Computed values

Task: estimate the HSE06 result for HfFe3PtNi (space group Pmm2) (at 2.5 GPa) (remark: doubtful).
Answer: V/N 14.4 Å³ per atom

Q: What does PBEsol give for Y2WMoSi2C (space group Cm) (+1% uniaxial strain along [001])?
A: The V/N is 17.2 Å³ per atom.

Q: What does HSE06+D3 give for C16H10ZnN4O2 (space group P-1) (at 6 GPa)?
A: The cell parameter a is 3.402 Å, the b lattice parameter is 8.153 Å, the lattice parameter c is 10.10 Å, the density is 2.194 g/cm3, the average nearest-neighbor distance ⟨dNN⟩ is 1.194 Å and the minimum distance from O to its nearest neighbors is 1.291 Å.

Task: estimate the PBEsol result for MgFePdPt (space group Pmma) (Pmma order with 100% unlike pairs).
Answer: V/N 14.4 Å³ per atom

Task: estimate the EAM (force field) result for MgTaCo6 (space group P4/mmm) (remark: without LO-TO splitting).
Answer: top zone-centre optical mode 421 cm^-1

Q: What does PBEsol give for Co4Cu5Ni (space group P2/m) (+0.8% uniaxial strain along [100])?
A: The near-Fermi-level density of states (DOS, window half-width ≈ 0.2 eV) is 1.105 states/eV per atom, the electron spin polarization in an energy window around EF is -65.42 %, the max. atomic spin moment ms is 1.652 Bohr magnetons, the ΔE vs. the undeformed cell is 0.396 meV atom⁻¹ and the applied uniaxial stress (σ > 0 for tension) is 1.598 GPa.

Task: estimate the HSE06@PBE result for BeZnTe2 (space group P-4m2) (-1.5% biaxial strain in the (001) plane).
Answer: calculated lowest direct bandgap 2.769 eV

Task: estimate the rev-vdW-DF2 result for SnO (space group Pmn2_1).
Answer: electron effective mass 0.34 m_0